Calculated properties

Task: estimate the r²SCAN result for complex of one oxygen vacancy and 2 fluorine atoms near the a-HfO2/a-Al2O3 interface (a-Al2O3 side of interface 1, d = 0.1 Å) (remark: one site in one model; the defect moves or rebonds away from this site; a lower structure may be missing; includes a wider rearrangement of the stack; its depth differs with its charge; not checked against measurements).
Answer: binding energy, positive = bound, referenced to 2 separate F interstitial atoms 5.2 Å into the amorphous HfO2, at EF = EV(a-HfO2) 1.55 eV and BE (positive if bound) vs. 2 separate interstitial F 5.2 Å into a-HfO2, EF at the a-HfO2 gap centre 0.58 eV